Computed values

amorphous SiO2 surface at a coverage of 4.1 OH per nm², C atom (in C3H6O; bonded to O and 2 C, and to O of the surface) of reacted acetone (inserted into a surface Si-O bond), coverage 0.69 per nm² | r2SCAN on r2SCAN+rVV10 geometries (remark: one small patch, and a learned potential made the glass; the surface is metastable, as it has a lower form; other products may be lower) | ground-state Bader charge of C: 1.02 e | q_Bader(C) with the core hole (hole charge included): -0.05 e | change in adsorbate Bader electron population from the ground state to the core-hole state (overestimates electron transfer): 0.63